At the r2SCAN level, ScMn2Si2 [Pbcm] shows a Sc 3d partial density of states at the Fermi level per eV per Sc atom of 0.47, a Mn 3d partial density of states at the Fermi level per eV per Mn atom of 0.69 and a Si 3p partial density of states at the Fermi level per eV per Si atom of 0.13.
At the r2SCAN level, Hf2WGa2 [P4/mbm] shows a Hf 5d partial density of states at the Fermi level per eV per Hf atom of 0.53, a W 5d partial density of states at the Fermi level per eV per W atom of 0.95, a Ga 4s partial density of states at the Fermi level per eV per Ga atom of 0.003 and a Ga 4p partial density of states at the Fermi level per eV per Ga atom of 0.12.